Al<sub>6</sub>TeSe<sub>5</sub>, 2D slab; WC; conduction band minimum below the vacuum level 3.32 eV
Hf2ZrV2Se10 (C2/m), sheet, 1 layer; r2SCAN+D3(BJ); mean NN distance 2.584 Å; separation of the outermost nuclei along the surface normal 3.208 Å; lattice parameter a 3.636 Å; lattice constant b 31.40 Å
(0 1 0)-oriented Zn<sub>2</sub>HgTe<sub>3</sub> surface (#44), 19.7 Å thick film; HSE06 hybrid DFT; computed band gap 1.59 eV
(11-20)-oriented OsFrF<sub>6</sub> surface (#148), 12.1 Å thick film; DFT (PBEsol); total magnetic moment per atom 0.38 μB/atom